First-principles data

With r²SCAN+U, we obtain for the (001) facet of strontium molybdenum oxide (Sr₂MoO₄) (space group No. 61) (a half layer of O termination above O, Sr₂Mo, O, 2 O and O) an outward displacement of the outermost O atoms relative to the slab centre of -0.27 Å.
Calculations on As at infinite dilution in Y₅Pd₂In₄ intermetallic (space group No. 55) with r²SCAN (remark: it replaces In; with a chemical potential of -1.03 eV for the replaced atom) yield a solution energy E_sol (elemental solute reference) of -1.79 eV.
With HSE06, we obtain for the (010) surface of K2NaTlO3 (space group P21/c) (ending in K over K and NaTlO, from the bulk band edges) an E_vac − E_CBM of 2.06 eV.
Calculations on the (0001) facet of strontium niobium oxide (Sr₃Nb₂O₈) (space group No. 166) (Sr termination above 3 O) with r²SCAN yield an outward displacement of the outermost Sr atoms relative to the slab centre of -0.21 Å.